First-principles data

Q: What does r²SCAN+U give for CoFeVO5 (C2/c)?
A: The density is 4.21 g cm⁻³ and the energy above the convex hull of competing phases is 35 meV atom⁻¹.

Task: estimate the r2SCAN result for NaTiHg (Cmcm).
Answer: density 6.91 g cm⁻³, energy above the convex hull of competing phases 183 meV atom⁻¹, atomisation energy per atom 2.08 eV per atom and Fermi-level density of states 0.47 per eV per atom